Computed values

Crystal; Symmetry; Theory; Result
alpha-K2TaF7; -; DFT-r2SCAN; "depth of the hole polaron level 4.52 eV; hole self-trapping energy 2.00 eV"
Na2SnTeO6; P-31c; DFT-r2SCAN; "depth of the hole polaron level 2.51 eV; hole self-trapping energy 0.91 eV"
LiPbP3O9; P-1; DFT-r2SCAN; "depth of the hole polaron level 1.70 eV; hole self-trapping energy 0.65 eV"
KCl3; Pbca; r2SCAN+rVV10; "depth of the hole polaron level 1.96 eV; hole self-trapping energy 0.68 eV; hole polaron hopping barrier 0.05 eV"